| Compound | Symmetry | Case | Functional | Result |
|---|---|---|---|---|
| Ga₃Ge₂RuSc₃ | P31m, no. 157 | Lu at the Sc position (Lu_{Sc}), 1 out of 9 | r²SCAN | lattice constant a 6.682 Å; lattice constant c 4.071 Å; mean distance from the doped site to its 15 nearest neighbours 3.147 Å; change in volume per atom 0.824 % |
| MnFe6Co7 | P2/m | Ag substituting for Fe (site 1 of 3), 8.33% Ag | GGA-PBEsol | lattice constant a 2.450 Å; lattice constant b 3.953 Å; lattice constant c 16.14 Å; mean distance from the doped site to its 8 nearest neighbours 2.532 Å; change in volume per atom 1.952 % |